With rev-vdW-DF2, we obtain for the reaction Rh(C2H4)2(acac)* → Rh(CH3C(O)CHC(CH2)O)(C2H4)2* + H* on Rh(211) precovered with 7.9 NH per nm² (1.78 nm² cell, acac: acetylacetonate) (remark: this method missed its lab check on clean surfaces' barriers; it binds differently on the clean surface) an energy of the transition state less that on the clean surface, both relative to the gas of 2.50 eV.
With r2SCAN, we obtain for W→Ir substitution (W in place of Ir) at the Σ3 (112)[1-10] symmetric tilt GB in CsCl-structure IrAl (substituting on the most open Ir site, one solute atom per 0.88 nm²) (remark: not checked against measurements) a segregation energy from a substitutional site in bulk IrAl (negative if bound) of -0.13 eV.
Calculations on the elementary step NiCl2(ads) → NiCl(ads) + Cl(ads) on N(CH3)2-precovered (3.8 nm⁻²) δ-Ni2Si(100) with Ni termination, indexed in the b < a < c setting (1.05 nm² cell) with rev-vdW-DF2 (remark: this method missed its lab check on clean surfaces' barriers; the layer rearranges into a higher form than its reference, and a lower one may exist; the surface itself rearranges) yield a reverse activation barrier from the separately adsorbed products of 0.52 eV.
With LAK ΔSCF on r2SCAN geometries, we obtain for a Ga atom (neighbours O at 1.82, 1.83, 1.98, 2.01 and 2.22 Å; nearest metal Ga at 2.82 Å; 2.66 Å from the defect) at an O vacancy (charge +2; the missing O was bonded to 3 Ga; nearest metals Ga at 2.4 Å, Ga at 2.7 Å, Ga at 2.8 Å, Ga at 3.0 Å and Ga at 3.0 Å) in amorphous Ga2O3 (a-Ga2O3) (remark: not checked against measurements; a learned potential made the glass; without the cell's charged background, about 0.2 eV higher per unit of positive charge) a core-level Ga 2p binding-energy shift (relative to its element's mean in the defect-free film) of 0.28 eV.
Calculations on a C atom (in C12H33HfN4, which has no bond to the surface; bonded to 3 H and N; C-N 1.46 Å) of reacted Hf(NEtMe)4 (turned into C12H33HfN4 (with H from the slab, with no bond to the surface)) on Ru(0001), with a full layer of H in fcc hollows (coverage 0.63 per nm²) with r2SCAN ΔSCF on r2SCAN+rVV10 geometries (remark: its lab check passed, but had no case like this; other products may be lower; the hole is probably overscreened in this small cell) yield a core-level C 1s binding energy (from the Fermi level, calibrated to one measured line) of 285.86 eV.
With HSE06 on r2SCAN+rVV10 geometries, we obtain for the non-polar Pbcn phase of HfO2 with 3.12% of the cations replaced by Sc and 3.12% by V (stress-free, one quasi-random Hf30ScVO64 cell) (remark: not checked against measurements) a highest filled level relative to the polar Pca21 phase's (aligned at the anions) of -0.38 eV and a lowest empty level relative to the polar Pca21 phase's (aligned at the anions) of 0.22 eV.
With r2SCAN with HSE06 band edges, we obtain for Ir_Al in ordered In0.25Al0.75P [P-43m, No. 215] (an ordered alloy) (remark: a charge may not be stable) a lowest stable charge of -2 e.
With RPBE//r2SCAN+rVV10, we obtain for the reaction N-SiH2(NHtBu)* + H → N-SiH2* + tBuNH2 (ligand's removal by a hydrogen atom; following N-H* + SiH2(NHtBu)2 → N-SiH2(NHtBu)* + tBuNH2; the grafted Si is bonded to one NH of the surface) on β-phase Si3N4(0001) at coverages of 6.0 NH2 nm⁻² and 6.0 NH nm⁻² (1.50 nm² cell) (remark: not checked against measurements) a reaction energy (from the separated reactants to the separated products) of -0.92 eV.
Calculations on the reaction Si-H* + Y(MeCp)3 → Si-Y(MeCp)2* + MeCpH (ligand exchange on a hydrogen-ended surface) on hydrogen-passivated Si(100)-2×1 surface with one H bonded to each dimer Si atom (1.18 nm² cell) with RPBE//r2SCAN+rVV10 (remark: not checked against measurements) yield an activation barrier (from the adsorbed state) of 1.38 eV, a transition-state energy (relative to the separated reactants) of 2.04 eV, a reverse barrier (from the adsorbed products) of 0.09 eV and an overall barrier (largest rise from any state to a later one, desorption included) of 2.04 eV.
Calculations on the reaction O-AlMe(OiPr)* + H2O → O-Al(OH)(OiPr)* + CH4 (co-reactant's ligand exchange; following O-H* + AlMe2(OiPr) → O-AlMe(OiPr)* + CH4; the grafted Al is bonded to two O and one OH of the surface) on hydroxylated m-ZrO2(001) slab carrying 7.5 bridging OH groups per square nanometre (1.07 nm² cell) with r2SCAN+rVV10 yield a length of the new Al-O bond in the product of 1.86 Å.
With PBEsol, we obtain for the band of the O-H stretch of hydrogen-bonded OH bonded to Si (one mode per cell) at the reacting site before the step Zr-O-H* + Hf(NMe2)4 → Zr-O-Hf(NMe2)3* + HNMe2 (earlier: ZrCl4 binds at O-H and loses Cl as HCl, then H2O replaces the grafted group's Cl with OH, releasing HCl (three times)) on hydroxylated (101) face of α-cristobalite SiO2 with 4.9 OH nm⁻² present as single silanols (1.6 nm² cell) (remark: such values missed their lab check in r2SCAN+rVV10) a harmonic wavenumber of 3113 cm-1.
With rev-vdW-DF2 + harmonic transition-state theory, we obtain for inward transport of atomic oxygen at the ZrSi2 (021) facet terminated by silicon (axes c < a < b, the most weakly bound atom of an adsorbed layer of 9.8 O atoms/nm² (6 per cell), with the others left on the surface, from its most stable site up to 2.58 Å deep to that 2.58 to 5.16 Å deep) (remark: not checked against measurements; metastable, as a structure with a displaced host atom lies lower) a log10 of the rate constant in s⁻¹ (200 °C) of -13.4, a log10 of the rate constant in s⁻¹ (300 °C) of -8.8 and a log10 of the rate constant in s⁻¹ (400 °C) of -5.6.
Calculations on a Zn atom (bonded to 4 O; 3.74 Å from the defect) at an O vacancy (charge 0; the missing O was bonded to 4 Zn; nearest metals Zn at 1.5 Å, Zn at 1.6 Å, Zn at 1.7 Å, Zn at 2.9 Å and Zn at 3.2 Å) in amorphous In-Ga-Zn oxide (In:Ga:Zn = 5:1:6) with r2SCAN (remark: such values missed their lab check; a learned potential made the glass) yield a quadrupole coupling C_Q of ⁶⁷Zn of 23.2 MHz and a field-gradient asymmetry η of 0.13.
With PBEsol, we obtain for O-deficient, Ho-doped monoclinic ZrO2 (P21/c), 18.8% of cation sites holding Ho and 4.69% of O sites empty for charge neutrality (stress-free, one quasi-random Zr26Ho6O61 cell) (remark: not checked against measurements) a shortest edge of the pseudocubic cell of 5.197 Å, a middle edge of the pseudocubic cell of 5.226 Å and a longest edge of the pseudocubic cell of 5.334 Å.
With r2SCAN, we obtain for a Ga atom (bonded to 6 O; 3.95 Å from the defect) at interstitial H (charge -1; as H on metal; nearest metals Ga at 1.5 Å, In at 2.3 Å, Ga at 2.3 Å, Ga at 3.5 Å and Ga at 3.5 Å) in amorphous indium gallium oxide with an atomic In:Ga ratio of 1:5 (remark: not checked against measurements; a learned potential made the glass; usually not the lowest form at this charge; includes a lasting rearrangement of the glass; without the cell's charged background, about 0.2 eV higher per unit of positive charge; with the core hole its sign may differ) an initial-state Ga 1s binding-energy shift (relative to its element's mean in the defect-free film) of 0.06 eV and an initial-state Ga 1s binding-energy shift (relative to the same atom without the defect) of 0.09 eV.
With ωB97X-D3(BJ), we obtain for the gas-phase reaction Rh(acac)(cod) + SiHCl3 = Rh(SiCl3)(cod) + acacH (Hacac: acetylacetone (enol), acac: acetylacetonate, cod: 1,5-cyclooctadiene) a transition-state entropy at 298 K and 1 bar (relative to the separated reactants, singlet path, step 1 of 2) of -189.4 J/(mol K) and a zero-point contribution to the transition-state enthalpy (relative to the separated reactants, singlet path, step 1 of 2) of 3.6 kJ/mol.
Calculations on the etch step *AlF2 + *O + HF(g) + H2O(g) → *AlF2-F + *O-H + H2O(g), where F is shared with Al (HF splitting its H-F bond over AlF2 and O, with H2O as the proton's relay) on amorphous Al2O3 with 7.2 F per nm² (at a site with one Al that starts bonded to F at 1.65, F at 1.72, O at 1.79 and O at 1.82 Å, 1.11 nm² cell) with RPBE//r2SCAN+rVV10 (remark: not checked against measurements; one patch of a glass that a learned potential made; one site of one small amorphous model; other bonds change too; the surface is metastable, as it has a lower form) yield a reaction energy (from the separated reactants to the separated products) of -0.50 eV, a reaction energy (from the separated reactants to the separated products, at the best site found) of -1.47 eV and a reaction energy (from the separated reactants to the adsorbed products, before desorption) of -0.66 eV.
With PBEsol on r2SCAN+rVV10 geometries, we obtain for a slab model of the monoclinic Hf0.5Zr0.5O2 (-111) surface (P21/c, free-standing, 6 cation layers) (Hf and Zr in alternate planes, with 2 H2O taken up on each face, doped with 1 Si for Hf per 44 Å² cell, dopants in the second cation layer at the face with the higher vacuum level before doping) (remark: the same calculation in r2SCAN+rVV10 missed its lab check) a segregation energy from the film's middle (negative if favorable) of -0.352 eV per Si.
Calculations on an O atom (bonded to 2 In and 1 Ga at 1.84 to 2.29 Å) in amorphous In-Ga oxide (In:Ga = 1:2) (defect-free, quenched sample 8) with r2SCAN with semicore states (remark: such values missed their lab check; a learned potential made the glass) yield a quadrupole coupling C_Q of ¹⁷O of 5.38 MHz.
Calculations on monoclinic (P21/c) Hf0.5Zr0.5O2 with Zn on 6.25% of the cation sites and W on 6.25% of the cation sites (stress-free, one quasi-random Hf14Zr14Zn2W2O64 cell) with r2SCAN+rVV10 (remark: not checked against measurements) yield a shortest edge of the pseudocubic cell of 5.095 Å, a middle edge of the pseudocubic cell of 5.186 Å and a longest edge of the pseudocubic cell of 5.259 Å.
With r2SCAN, we obtain for Ag on Nb's site in amorphous NbN (mean over sites) (remark: not checked against measurements; a learned potential made the glass; only 2 sites gave a value; sites were chosen for an easy hop of the host's atom) a binding energy to a neighbouring Nb vacancy (positive if they attract) of 0.26 eV.
With harmonic transition-state theory on optB88-vdW//rev-vdW-DF2, we obtain for cyclo[C(CH2)CCCHCH(O)]* + O* → cyclo[C(CH)CCCHCH(O)]* + OH* on Ir(100) (remark: the same calculation in rev-vdW-DF2 missed its lab check on barriers) a log10 of the forward rate constant in s⁻¹ (200 °C, per site at unit coverages) of 0.0, a log10 of the forward rate constant in s⁻¹ (300 °C, per site at unit coverages) of 2.2, a log10 of the forward rate constant in s⁻¹ (400 °C, per site at unit coverages) of 3.8 and a log10 of the backward rate constant in s⁻¹ (300 °C, per site at unit coverages) of 4.9.
Calculations on an ordered monolayer of the phosphonic acid C11H25O4P (R-PO(OH)2 → RPO3H* + ½ H2, R = 11-hydroxyundecyl) on bare Pt(111) substrate (4.28 molecules per nm², 2 per cell) with rev-vdW-DF2 (remark: this kind of calculation missed its lab check) yield a monolayer thickness (from the uncoated surface's top atom to the molecules', not counting H) of 16.0 Å.
Calculations on Sn_Zn in ordered Mg0.125Zn0.875Se [F-43m, No. 216] (an ordered alloy, on the 4b site with 4 Se neighbours at a mean 2.47 Å) with r2SCAN with HSE06 band edges (remark: the host's gap may be too narrow) yield a transition level above valence band (+2/+1) of 1.09 eV, a transition level below conduction band (+2/+1) of 1.40 eV, a transition level above valence band (+1/0) of 1.52 eV and a transition level below conduction band (+1/0) of 0.98 eV.